formula	system	method	remark	result
clean InN(0001)-2×2 with In adatoms	reaction N2H4(g) → NH2* + NH2* (dissociative adsorption; NH2 goes to the In rest atom and NH2 to the In adatom) at an adatom and the nearest rest atom (bare In and bare In), 1.30 nm² cell	rev-vdW-DF2//r²SCAN+rVV10	r2SCAN+rVV10 missed its lab check on barriers; a structure isn't fully relaxed; its electronic state is in doubt	E_TS relative to separated reactants -0.89 eV
amorphous Hf2Si2O5N2	reaction Hf-O + HBr → Hf-Br + H-O of one molecule with one Hf-O bond, lowest found in a search over such bonds	r²SCAN on r²SCAN+rVV10 geometries	barely checked against measurements; a learned potential made the glass; probably about 0.2 eV too low, to judge by coupled cluster on molecules; the search is unsure in glasses with a metal; the molecule may have easier ways to react; the attacked bond doesn't fully break	TS energy (relative to the isolated molecule and bare glass) 0.99 eV
hydrogenated a-SiC containing 42 atom % H (Si40C44H60 supercell)	reaction Si-Si + HBr → Si-Br + H-Si of one molecule with one Si-Si bond, at one 2.31 Å bond picked as typical, with the attacked Si bonded to 1 H, 2 C and 1 Si, and the leaving Si to 2 C and 2 Si at angles of 103°, 113° and 114° to the bond	r²SCAN on r²SCAN+rVV10 geometries	barely checked against measurements; the glass is a bond-switching model; other bonds change too; probably about 0.2 eV too low, to judge by coupled cluster on molecules; the highest of 2 saddles	TS energy (relative to the isolated molecule and bare glass) 2.09 eV; ΔE‡ relative to the molecule's lowest minimum beside the bond 1.39 eV
InGaZnO4 with an amorphous structure	reaction Zn-O + NH3 → Zn-NH2 + H-O of one molecule with one Zn-O bond, mean over 2 typical bonds	PBE0-D3(BJ) on r²SCAN+rVV10 geometries	barely checked against measurements; a learned potential made the glass; probably about 0.2 eV too low, to judge by coupled cluster on molecules; the search is unsure in glasses with a metal; the molecule may have easier ways to react; at some sites the attacked bond doesn't fully break	TS energy (relative to the isolated molecule and bare glass) 1.82 eV